First-principles data

We ran DFT (PBEsol) on P substituting for O (6-fold site) in Ba4CeMn3O12 (R-3m) (1 in 36) (remark: not the ground state) and found that its lattice constant a is 5.788 angstrom, its length of lattice vector c is 28.82 angstrom, its average distance from the dopant site to its 2 nearest neighbors is 2.245 angstrom and its per-atom volume change ΔV/V0 is 1.647 %.
When Ca2Zn2Bi3 (P-1) is calculated with r2SCAN meta-GGA, the lattice constant a is 4.616 angstrom, the b is 8.777 angstrom and the length of lattice vector c is 10.42 angstrom.
We ran r2SCAN meta-GGA on the Zn_Co defect in trigonal Fe₅Co (P3̄m1, #164) (doped with 25% zinc) and found that its lattice constant a is 2.518 angstrom, its length of lattice vector c is 26.24 angstrom and its per-atom volume change ΔV/V0 is 21.59 %.
We ran r2SCAN meta-GGA on In substituting for Si (3-fold site) in Yb3Si5 (P31m) (1 in 15) (remark: doubtful) and found that its lattice constant a is 6.549 angstrom, its length of lattice vector c is 4.252 angstrom, its average distance from the dopant site to its 3 nearest neighbors is 2.709 angstrom and its per-atom volume change ΔV/V0 is 0.044 %.
When Ca2ScCu9 (C2/m) is calculated with r2SCAN meta-GGA, the lattice constant a is 8.675 angstrom, the b is 5.013 angstrom, the length of lattice vector c is 8.858 angstrom, the ρ is 6.351 g/cc, the avg. NN distance rNN is 2.580 angstrom and the conventional-cell β is 108.9 °.
When LaCu4Ga6 (P-6m2) is calculated with r2SCAN meta-GGA, the lattice constant a is 7.048 angstrom and the length of lattice vector c is 4.088 angstrom.
We ran r2SCAN meta-GGA on tetragonal IrIn₆ (P4/mmm, #123) and found that its lattice constant a is 4.585 angstrom and its length of lattice vector c is 8.024 angstrom.
When In substituting for Al (4-fold site) in CaPtAl4 (P21/m) (1 in 16) is calculated with r2SCAN meta-GGA, the lattice constant a is 4.217 angstrom, the b is 6.867 angstrom, the length of lattice vector c is 8.173 angstrom, the average distance from the dopant site to its 4 nearest neighbors is 2.740 angstrom and the per-atom volume change ΔV/V0 is 1.795 %.
When the Ga_Al defect in monoclinic HAlSO₅ (C2/c, #15) (substituted fraction x = 1/4) is calculated with r2SCAN meta-GGA, the lattice constant a is 7.165 angstrom, the b is 7.052 angstrom, the length of lattice vector c is 7.050 angstrom, the average distance from the dopant site to its 6 nearest neighbors is 1.967 angstrom and the per-atom volume change ΔV/V0 is 1.051 %.
When the In_Ge defect in cubic Bi₄Ge₃O₁₂ (bismuth germanate) (I4̄3d, #220) (substituted fraction x = 1/6) is calculated with r2SCAN meta-GGA, the lattice constant a is 10.60 angstrom, the average distance from the dopant site to its 4 nearest neighbors is 2.035 angstrom and the per-atom volume change ΔV/V0 is 1.570 %.
We ran r2SCAN meta-GGA on S substituting for O (site 2 of 2) in Mg2VO3 (Immm) (1 in 18) and found that its lattice constant a is 3.003 angstrom, its b is 4.313 angstrom, its length of lattice vector c is 9.194 angstrom, its average distance from the dopant site to its 6 nearest neighbors is 2.305 angstrom and its per-atom volume change ΔV/V0 is 4.465 %.
We ran r2SCAN meta-GGA on the Zn_Ag defect in tetragonal Ag₂CdGeS₄ (I4̄2m, #121) (substituted fraction x = 1/8) and found that its lattice constant a is 5.665 angstrom, its length of lattice vector c is 11.45 angstrom, its average distance from the dopant site to its 4 nearest neighbors is 2.365 angstrom and its per-atom volume change ΔV/V0 is -0.231 %.
We ran DFT (PBEsol) on hexagonal GdCo₄B (P6/mmm, #191) and found that its lattice constant a is 4.950 angstrom and its length of lattice vector c is 6.743 angstrom. Measurements on GdCo4B (P6/mmm) find a = 5.058 Å (CeCo4B type, 298 K).
We ran HSE06 hybrid DFT on trigonal Li₂BaSrBi₂ (P3̄m1, #164) and found that its lattice constant a is 4.948 angstrom, its length of lattice vector c is 8.845 angstrom, its ρ is 5.815 g/cc, its avg. NN distance rNN is 3.097 angstrom and its shortest interatomic contact is 2.862 angstrom.
When Ge2SeTe (R3m) is calculated with r²SCAN+rVV10, the lattice constant a is 4.051 angstrom and the length of lattice vector c is 21.08 angstrom.
We ran HSE06 hybrid DFT on the Fe_Ta defect (site 2 of 2) in triclinic BiTaO₄ (bismuth tantalate) (P1̄, #2) (doped with 25% iron) and found that its lattice constant a is 5.434 angstrom, its b is 7.636 angstrom, its length of lattice vector c is 7.690 angstrom, its average distance from the dopant site to its 6 nearest neighbors is 2.068 angstrom and its per-atom volume change ΔV/V0 is -4.707 %.